Calculated properties

Br/Si(100)-(2×1) with Br-Si-Si-Br dimers, etch step (*Si)2(*SiBr)SiBr + MeOH(g) → (*Si)2(*SiBr)Si(OCH3) + HBr(g) (MeOH replacing Br), 1.18 nm² cell by HSE06-D3(BJ)//r2SCAN+rVV10 with a ωB97M-V cluster correction (remark: r2SCAN+rVV10 missed its lab check on barriers) → activation barrier (from the adsorbed state) 0.91 eV, transition-state energy (relative to the separated reactants) 0.70 eV, reverse barrier (from the adsorbed products) 0.78 eV, overall barrier (largest rise from any state to a later one, desorption included) 0.91 eV
gaseous TaF5(C2H4), name: (ethylene)pentafluorotantalum by G0W0@ωB97X-D3(BJ)//ωB97X-D3(BJ) (remark: not checked against measurements) → binding energy of occupied level 13 (counted from the highest, with levels of like energy grouped) 26.1 eV, binding energy of occupied level 14 (counted from the highest, with levels of like energy grouped) 36.0 eV, binding energy of occupied level 15 (counted from the highest, with levels of like energy grouped) 36.9 eV
SiON wet-etch step in which OH⁻ cleaves the Si-O bond of the model cluster Si(OH)3-OSi(NH2)3 in water, 3 further explicit waters, etchant at 1 mol/L, associative path by ωB97M-V/C-PCM//B3LYP-D4 (remark: this method missed its lab check) → Gibbs energy of the reactant complex relative to the separated reactants (25 °C) -5.9 kJ/mol, Gibbs energy of the first transition state relative to the separated reactants (Si-O forms, 25 °C) 50.1 kJ/mol, Gibbs energy of the intermediate relative to the separated reactants (adduct, 25 °C) 19.8 kJ/mol, Gibbs energy of the second transition state relative to the separated reactants (Si-O breaks, 25 °C) 36.8 kJ/mol, Gibbs energy of the product complex relative to the separated reactants (25 °C) -5.6 kJ/mol
amorphous In-Ga-Zn oxide (In:Ga:Zn = 2:3:1), In atom (bonded to 6 O; 3.78 Å from the defect) at an O vacancy with one H 2.9 Å away (charge -1; as H on metal; the missing O was bonded to 1 In and 2 Ga; the metals nearest to the vacant site are Ga at 1.4 Å, Ga at 1.6 Å, In at 2.2 Å, Ga at 2.8 Å and Ga at 3.5 Å) by r²SCAN (remark: such values missed their lab check, which had only other elements; a learned potential made the glass; metals trap two of the electrons, and in HSE06 such forms are almost never as stable as charge +1) → quadrupole coupling C_Q of ¹¹⁵In -221 MHz, field-gradient asymmetry η 0.78
gaseous VMe3, name: trimethylvanadium by binary-encounter-Bethe (BEB) theory on Hartree-Fock orbitals with an ωB97M-V threshold (remark: not checked against measurements) → total electron-impact ionization cross section at 10 eV 0.230 Å², total electron-impact ionization cross section at 12 eV 0.845 Å²
(001)-oriented polar orthorhombic Hf0.5Zr0.5O2 (space group Pca2_1) between short-circuited oxygen-terminated RuO2(100) electrodes, 8 cation planes thick, ordered alloy, rutile RuO2 strained to fit the film, abrupt single-domain model, polarization counted from cubic fluorite, with 1 O removed for each outermost cation at its top interface, polarized toward the top interface by r2SCAN+rVV10 (remark: not checked against measurements; an electrode reconstructed; an energy is sensitive to spin; the reference film became distorted at an interface; includes any change in the interface's reconstruction) → energy change from the stoichiometric interface (relative to O2 at 0 K, uncorrected) 3.06 eV per O removed
m-HfO2, hydrogen interstitial complexed with an oxygen vacancy, on the O site with 4 Hf neighbours at a mean 2.20 Å, net spin 1 μB at charge 0 and 0 μB at charge -1, in a metastable form at charge 0 by DD-r2SCAN (remark: one charge is never the lowest (negative U); such values missed their lab check) → relaxation energy (charge 0, from the geometry of charge -1) 1.67 eV, relaxation energy (charge -1, from the geometry of charge 0) 1.20 eV
bare Rh(111), band of the Co-C stretch of C bonded to Co, O and three Rh (mixed with the skeletal bend at Rh bonded to C, O and 9 Rh; the lower in wavenumber of 2 such; one mode per cell) at the reacting site after the step CoCp(CO)2 → Co(C5H5)(CO)* + CO*, 1.0 nm² cell by rev-vdW-DF2 (remark: such values missed their lab check in r2SCAN+rVV10; the product may have lower forms) → harmonic wavenumber 452 cm-1
monoclinic ZrO2 (P21/c), substitutional nitrogen impurity at the oxygen site complexed with a substitutional calcium impurity at the zirconium site, charge +2, spin 1/2, on the O site with 3 Zr at a mean 2.09 Å, about C1 symmetry, nucleus: Zr with 7 O at 2.04 to 2.49 Å, 3.41 Å from the atom with the most spin by DD-PBE0 on HSE06 geometries → quadrupole coupling eQVzz/h of ⁹¹Zr -44.7 MHz, net spin on the atom (in its Voronoi cell) 0.008 electrons
isolated Au adatom on Al(111) under 1.5% biaxial tensile strain by transition-state theory on PBEsol with r2SCAN+rVV10's prefactor (remark: not checked against measurements; the prefactor is assumed, and may be tenfold off) → rate per path of exchange with a surface atom (25 °C) 27000 s⁻¹, rate per path of exchange with a surface atom (100 °C) 970000 s⁻¹, rate per path of exchange with a surface atom (250 °C) 5.7e+07 s⁻¹, rate per path of exchange with a surface atom (400 °C) 5.5e+08 s⁻¹
intergranular diffusion of Ge along the Σ5 (210)[001] symmetrical tilt boundary in fcc Ir by r²SCAN (remark: this method missed its lab check) → migration barrier of the pair of substitutional Ge and a vacancy on Ir sites (along [001]) 1.57 eV, migration barrier of the pair of substitutional Ge and a vacancy on Ir sites (along [1-20]) 2.06 eV, migration barrier of the Ge interstitial or interstitialcy (along [001]) 1.27 eV, migration barrier of the Ge interstitial or interstitialcy (along [1-20]) 2.22 eV
aqueous [Sn(C6H4O2)(OH)]⁻, distorted trigonal pyramidal, singlet, ligand bound by 2 phenolic O; ligand, in any protonation state: catecholate by ωB97M-V/SMD//B3LYP-D4 with no outer waters → intrinsic atomic orbital charge on Sn 1.03 e, intrinsic atomic orbital charge on the catecholate ligand -1.39 e, intrinsic atomic orbital charge on the hydroxide ligand -0.65 e, intrinsic atomic orbital charge on the most positive H 0.373 e
α-Al2O3 (R-3c), substitutional germanium impurity at the aluminum site complexed with a substitutional germanium impurity at the aluminum site, charge 0, atom: Ge with 6 O at 1.90 to 1.91 Å, part of the defect by HSE06 ΔSCF on r2SCAN geometries (remark: such values missed their lab check) → core-level Ge 2p binding-energy shift (relative to Ge on Al's site at charge +1) -0.72 eV
isolated Nb adatom at a close-packed step edge of V(110) by transition-state theory on PBEsol (remark: the same calculation in r2SCAN+rVV10 missed its lab check on barriers; the prefactor is assumed, and may be tenfold off; only a scale, as the barrier is under 3 kT) → rate per path of descending the step by exchange (250 °C) 1.3e+11 s⁻¹, rate per path of descending the step by exchange (400 °C) 2.4e+11 s⁻¹
bare m-WO3(001) surface, ordered monolayer of the thiol C7H8S (R-SH → RS* + H*, R = benzyl, H* on a surface anion) by BEEF-vdW on rev-vdW-DF2 geometries (remark: this kind of calculation missed its lab check; at one density or more, protons moved, so the layer isn't quite the equation's product) → packing density with the lowest energy per molecule (out of 1.84 and 3.69) 3.69 molecules/nm²
NiF2(110), reaction Ni(Me2amd)2* → Ni vacancy + Ni(Me2amd)2(g) (Me2amd = N,N'-dimethylacetamidinate) at a top Ni atom (originally bonded to 5 F), 1.20 nm² cell by ωB97M-V//r2SCAN+rVV10 (remark: not checked against measurements; crowded by its periodic images) → desorption energy of the etch product 4.77 eV
Ni2Al3 (P-3m1), vacancy-mediated migration of tantalum, on Al's site, paired with a vacancy of Al, rich limits set by the pure elements or spontaneous vacancies, ignoring other compounds by RPBE on r2SCAN geometries (remark: the same calculation in r2SCAN missed its lab check; diffusion in real samples may be far faster) → activation energy of diffusion with equilibrium vacancies (Ni-rich) 2.44 eV, activation energy of diffusion with equilibrium vacancies (Al-rich) 3.43 eV
gas-phase ion-pair formation e⁻ + Co(MeCp)(chd) → Co(chd)⁺ + MeCp⁻ + e⁻, chd: 1,3-cyclohexadiene by r2SCAN-D4//ωB97X-D3(BJ) (remark: not checked against measurements) → thermochemical threshold energy at 0 K 9.01 eV
OsAl (Pm-3m), substrate-free layer, 1.95 nm thick, parallel to the (100) plane, 13 atomic layers, both faces Al-terminated by r²SCAN → density of states at the Fermi level 0.564 states/(eV atom)
H-covered InN(000-1), reaction GaH(g) + H* → GaH2* (insertion in a surface bond) at a surface N atom, H on three top atoms in four, 1.30 nm² cell by transition-state theory on RPBE//r2SCAN+rVV10 (remark: not checked against measurements) → log10 of the rate of crossing the barrier in s⁻¹ (from the gas at 1 Torr, per free site, 550 °C) 1.5, log10 of the rate of crossing the barrier in s⁻¹ (from the gas at 1 Torr, per free site, 700 °C) 1.8, log10 of the rate constant of crossing the barrier in s⁻¹ (from the adsorbed state, 400 °C) 4.9, log10 of the rate constant of crossing the barrier in s⁻¹ (from the adsorbed state, 550 °C) 6.4, log10 of the rate constant of crossing the barrier in s⁻¹ (from the adsorbed state, 700 °C) 7.4
gaseous AlHMe2, name: hydridodimethylaluminium (DMAH) by binary-encounter-Bethe (BEB) theory on G0W0 levels//ωB97X-D3(BJ) (remark: this method missed its lab check) → peak total electron-impact ionization cross section 10.3 Å²
monoclinic Ga2O3, substitutional lithium impurity at the gallium site, charge -1, spin 1/2, on the Ga site with 4 O at a mean 1.84 Å, about Cs symmetry, nucleus: O with 2 Ga at 2.01 Å and 1 Li at 2.03 Å, with the most spin by r2SCAN on HSE06 geometries → quadrupole coupling eQVzz/h of ¹⁷O -12.7 MHz, net spin on the atom (in its Voronoi cell) 0.823 electrons
amorphous Ga-Zn oxide (Ga:Zn = 5:1), O atom (bonded to 2 Ga and 1 Zn; 3.93 Å from the defect) at interstitial H (charge -1; as a hydroxyl; nearest metals Ga at 2.5 Å, Zn at 2.6 Å, Ga at 2.7 Å, Zn at 2.8 Å and Ga at 3.0 Å) by HSE06 on r2SCAN geometries (remark: such values missed their lab check; a learned potential made the glass; metals trap two of the electrons) → quadrupole coupling C_Q of ¹⁷O 4.13 MHz
amorphous phase of In-Ga-Zn-O with 3:1:1 cation stoichiometry, O atom (neighbours Ga at 1.86 Å (which has 4 O), Zn at 1.92 Å (4 O), In at 2.09 Å (6 O); 2.47 Å from the defect) at an O vacancy holding two H (charge 0; as two H on metals; the missing O was bonded to 1 In and 2 Ga; nearest metals Ga at 2.0 Å, Ga at 2.2 Å, In at 2.7 Å, In at 3.4 Å and In at 3.6 Å) by LAK on r2SCAN geometries (remark: such values missed their lab check; a learned potential made the glass) → quadrupole coupling C_Q of ¹⁷O 3.67 MHz, field-gradient asymmetry η 0.59